Compound	Space group	Case	Method	Formation energy E_f [eV]
LaIrSi3	I4mm, no. 107	neutral La-site vacancy (V_La), La-rich	r2SCAN	4.62
CdZnSi2As4	I-4	neutral As vacancy, As-rich	r2SCAN	2.59